amorphous InGaZnO4, O atom (bonded to 2 In, 1 Ga and 1 Zn; 3.02 Å from the defect) at an O vacancy (charge +2; the missing O was bonded to 1 In, 2 Ga and 1 Zn; nearest metals In at 2.3 Å, Zn at 2.3 Å, Ga at 2.4 Å, Ga at 2.7 Å and Ga at 2.9 Å)
functional: HSE06 on r2SCAN geometries
remark: such values missed their lab check; a learned potential made the glass; includes a lasting rearrangement of the glass
¹⁷O C_Q: -1.99 MHz